Computed values

| Crystal | Symmetry | Method | Result |
|---|---|---|---|
| Zn3Ir2Ca3 | Cmcm | r2SCAN | real relative permittivity (n² − k²) at 633 nm -3.6; Im(ε) at 633 nm 18 |
| GaAg2Sr8 | Cm | r2SCAN | formation energy -0.12 eV/atom |
| MnMo2B2 | P4/mbm | r2SCAN | average net Bader charge per Mo atom 0.69 e; average net Bader charge per Mn atom 0.46 e; average net Bader charge per B atom -0.92 e |
| Y4Rh2Ag | R-3m | r2SCAN | average net Bader charge per Y atom 1.52 e; average net Bader charge per Rh atom -2.41 e; average net Bader charge per Ag atom -1.26 e |
| Rh4TiLa2P3 | P-4m2 | r2SCAN | mean atomic volume 17.3 A^3/atom |
| RhGeS3 | P21/m | r2SCAN+rVV10 | ρλ product along the least favorable axis 57.4 ×10⁻¹⁶ Ω m² |
| K3I2Br | Immm | r2SCAN+rVV10 | mean atomic volume 40.3 A^3/atom |
| Ag3SiTe4 | I-42m | r2SCAN+rVV10 | R(450 nm) 25 %; R(550 nm) 24 %; R(633 nm) 25 %; R(650 nm) 25 % |
| ErMo(CN)8·4H2O | P4/nmm | r2SCAN+rVV10 shifted to the HSE06 gap | refractive index n (λ → ∞) 1.69; electronic part of the relative permittivity (ε_el) 2.85; optical constant n at 589 nm 1.75; zero-frequency electronic birefringence Δn(0) 0.008; Δn at 589 nm 0.041; absorption threshold for vertical transitions at α = 1 μm⁻¹ 2.40 eV |
| Ga2Ti2Y | I4/mmm | r2SCAN | bulk modulus 92 GPa |
| NH11F8 | P21/c | r2SCAN+rVV10 | CBM effective mass 0.60 m0 |
| pyrite FeS2 | - | r2SCAN | density of states effective mass for electrons 0.44 m0; effective density of states for electrons at T = 300 K 7.4e+18 per cm³; splitting between the lowest and second-lowest conduction bands 0.99 eV; hole effective mass m_p* 8.2 m0; DOS effective mass m*_DOS (holes) 24 m0; effective density of states in the valence band at 300 K 2.9e+21 per cm³ |
| ZrHfGe4 | Amm2 | r2SCAN | imaginary dielectric function ε_2 (interband only) at 0.5 eV 45; imaginary dielectric function ε_2 (interband only) at 0.75 eV 38; imaginary dielectric function ε_2 (interband only) at 1 eV 34; imaginary dielectric function ε_2 (interband only) at 1.25 eV 32; imaginary dielectric function ε_2 (interband only) at 1.5 eV 30; imaginary dielectric function ε_2 (interband only) at 2 eV 27 |
| IrSrBa3 | Cc | r2SCAN+rVV10 | volume scaling exponent of the magnetic moment -1.00; hydrostatic bulk modulus 11.2 GPa |
| C8H10Li4O13 | C2221 | r2SCAN+rVV10 | average net Bader charge per Li atom 0.91 e; average net Bader charge per H atom 0.42 e; average net Bader charge per C atom 1.13 e; average net Bader charge per O atom -1.29 e |
| Zn2IrV | F-43m | r2SCAN | elastic stiffness C11 206 GPa; elastic stiffness C12 197 GPa; elastic stiffness C44 101 GPa |